DFT results

ordered Hf0.5Ti0.5O2 in I41/a / PBE+U / volume per atom 10.9 Å3/atom
HfSnSiGeO8 in Cmm2 / PBE / longitudinal wave speed cL in a polycrystal 7.338 km s⁻¹ / transverse sound velocity vt of the polycrystalline aggregate 4.099 km s⁻¹ / Debye temperature derived from elastic moduli 615.3 K